Calculated properties

wurtzite InP, substitutional Ag impurity at the In site (Ag_In) by r2SCAN, against HSE06's band edges -> acceptor ionization energy 0.16 eV, depth of the deepest CTL from the closest band edge 0.60 eV
BaAl2Se4 (space group Cccm) by r2SCAN+rVV10 -> enthalpy of formation -1.52 eV per atom
massicot (PbO) by G0W0 from r2SCAN (with r2SCAN's spin-orbit coupling added) -> theoretical G0W0+SOC direct band gap 3.22 eV, theoretical difference between the direct and fundamental band gaps (G0W0+SOC) 0.25 eV
CoNiSi (space group Pnma), (210) face by RPBE -> adsorption energy of intact N₂ (RPBE) -0.58 eV